AuBiTe(001) in P213, No. 198, t_film = 3.4 Å by HSE06 hybrid DFT → calculated band gap 0.79 eV
Li2PbGeS3Se in Cm, (010) surface, 13.8 Å film by HSE06 hybrid DFT → calculated band gap 2.80 eV
LuPtAl(010) in Pnma, No. 62, t_film = 8.7 Å by HSEsol+SOC → calculated band gap 0.00 eV
Ti4CuGaN2 in P-6m2, (11-20) surface, 7.4 Å film by HSE06 hybrid DFT → calculated band gap 0.00 eV
KAuS3(001) in C2/c, No. 15, t_film = 13.8 Å by HSE06 hybrid DFT → calculated band gap 2.87 eV
InFeTa2O8 in Cm, No. 8 by DFT (PBEsol) → calculated band gap 0.68 eV
HfPt2Si2 in I4/mmm, No. 139 by DFT (PBEsol) → calculated band gap 0.00 eV
YMn2GeSi, (100) slab, about 8 Å thick, with rhenium in place of the outermost manganese by HSE06 hybrid DFT → calculated band gap 0.00 eV
NiAs-type BaO in P63/mmc, (11-20) surface, 3.7 Å film by HSE06 hybrid DFT → calculated band gap 1.97 eV; vs experiment: bulk BaO (Fm-3m): band gap = 3.9 eV
Si2Se in P21/m by HSE06 hybrid DFT → calculated band gap 0.54 eV
TiNi2Te3 in P21/m, No. 11 by rev-vdW-DF2 → calculated band gap 0.00 eV
Ni4Cu5(100) in I4/mmm, No. 139, t_film = 11.2 Å by HSE06 hybrid DFT → calculated band gap 0.00 eV
LiMnF4(001) in P21/c, No. 14, t_film = 13.1 Å by HISS → calculated band gap 5.36 eV
Rh2Co3Ni in P3m1, (11-20) surface, 5.1 Å film by HSE06 hybrid DFT → calculated band gap 0.00 eV
TiAlN2(11-20) in R-3m, No. 166, t_film = 4.3 Å by r2SCAN meta-GGA → calculated band gap 0.00 eV
HfTiCu(110) in I4mm, No. 107, t_film = 10.7 Å by DFT (PBEsol) → calculated band gap 0.00 eV